Calculated properties

## tetragonal Na3IrB [No. 129]
DFT (r2SCAN) results
shear modulus G: 18 GPa
Young's modulus (Y): 43 GPa

## orthorhombic Ta3Bi13H4 [No. 51]
DFT (r2SCAN) results
shear modulus G: 12 GPa
Young's modulus (Y): 33 GPa

## orthorhombic Sr2CuNiO4 [No. 38]
r2SCAN+U results
shear modulus G: 43 GPa
Young's modulus (Y): 112 GPa

## orthorhombic IrGaSi [No. 41]
DFT (r2SCAN) results
shear modulus G: 101 GPa
Young's modulus (Y): 255 GPa